DFT results

crystal & space group & case & theory & surface energy [J/m2] \\
\hline
V2AlC(11-20) slab & R3m, #160 & d_slab = 7.2 Å & DFT-PBEsol & 3.2 \\